Computed values

Compound, Space group, System, Functional, Result
Hg1 Pb1 S1, Pmn2₁, -, LDA, average volume per atom 27.3 Å3/atom
Ag1 Bi1 O2, C2/m, -, HSE06, heat of formation -0.70 eV atom⁻¹
Au1 Cu1 Lu2, Fm3̄m, lattice fixed to that of Y₂CuAu, HSE06, density of electronic states g(E) within roughly 0.2 eV on either side of the Fermi level 0.466 states/eV per atom; mean Fermi velocity ⟨vF⟩ 6.283 10⁵ m/s
Ru3 Ti5, P4/mmm, -, PBEsol, resistivity ρ at 300 K 16.5 μΩ·cm
Lu1 Nb1 S4, I4₁/a, -, PBEsol+DMFT, largest lasting magnetic moment of any d shell in the paramagnetic regime 0.048 μB; instantaneous d-shell moment (maximum over sites) 1.640 μB
Al1 As2 In3 P2, P3m1, "ε_[11̄00] = -3%, uniaxial", CHGNet 0.3.0 (machine-learned potential), lowest ω_opt(Γ) (< 0 if imaginary) 12.35 cm^-1
LaPbSbO6, P312, on the lattice of LaSnSbO6, HSE06, calculated band gap 4.09 eV
Co1 Si1 Ta4, I422, "ε_[110] = +1.6%, uniaxial", r2SCAN, average strain perpendicular to the loading direction -0.433 %
Ge3 Si1 Ti4 Zr4, I4mm, -, r2SCAN+SOC, density of electronic states g(E) within roughly 0.4 eV on either side of the Fermi level 0.773 states/eV per atom
Li3Ti3Ir3SnSi2, Imm2, +0.75% biaxial strain in the (100) plane, PBEsol, lowest ω_opt(Γ) (< 0 if imaginary) 97.56 cm^-1
O1 Sb2 Sr4, I4mm, "ε_[001] = +1%, uniaxial", MN12-SX, calculated band gap 1.67 eV
Mo1 Nb1 V1, P3m1, -, PBEsol, average volume per atom 15.2 Å3/atom